First-principles data

Formula; Space group; System; observed; Method; Result
KTiS₂; P6₃/mmc, no. 194; -; -; DFT-r2SCAN; energy of formation -1.59 eV per atom
LiSn2Br5; C2/c; -; -; r2SCAN+rVV10; volume 27.9 Å³ per atom
NaTaCl₆; P4₂/mcm, no. 132; -; NaTaCl6 (phase not stated): formation enthalpy -1.6694 eV/atom (single crystal, 298 K); DFT-r2SCAN; energy of formation -1.68 eV per atom
tetragonal AgInS₂; -; -; -; a calculation of effective masses (r2SCAN on HSE06's structure, without spin-orbit coupling); "mean hole mass 0.86 mₑ; density-of-states mass of the electrons 0.14 mₑ; electron mass in the lightest direction 0.14 mₑ; electron mass in the heaviest direction 0.16 mₑ; electrons' distance to the next band at their edge 2.33 eV; density-of-states mass of the holes 0.95 mₑ"
Ba3TiS4F2; P-1; -; -; DFT-r2SCAN; bulk modulus 32 GPa
YSiB₃O₈; P2₁/c, no. 14; -; -; DFT-HSE06; theoretical band gap 7.12 eV
Li₂HfN₂; P3̄m1, no. 164; -; -; DFT-r2SCAN; energy of formation -1.36 eV per atom
SnBrF; P4/nmm, no. 129; -; -; DFT-r2SCAN; theoretical band gap 2.21 eV
LiLuF₄; I4₁/a, no. 88; -; -; DD-r2SCANH with spin-orbit coupling; excess of the least direct gap over the band gap by DD-r2SCANH 0.00 eV
KF₃; R3̄m, no. 166; temperature: 300; -; PET-OMAD, anharmonic (SCPH), at 300 K (on a structure that the potential relaxed and DFT didn't); volume at 300 K by SCPH in a learned potential 21.57 Å³ per atom
ThGeO4; I41/a; -; -; DFT-r2SCAN; "density-of-states mass of the electrons 0.71 mₑ; electron mass in the lightest direction 0.69 mₑ; electron mass in the heaviest direction 0.79 mₑ; electrons' distance to the next band at their edge 0.90 eV; density-of-states mass of the holes 9.19 mₑ; hole mass in the lightest direction 2.75 mₑ"
(HCl)(HI)₂; Cmc2₁, no. 36; -; -; r2SCAN+rVV10; theoretical least direct gap 3.92 eV